Computed values

When BeZnTe2 (Pmn21) is calculated with WC (remark: doubtful: it includes the strain energy of another functional's geometry), the structural energy difference relative to the P-4m2 form is -6.42 meV atom⁻¹.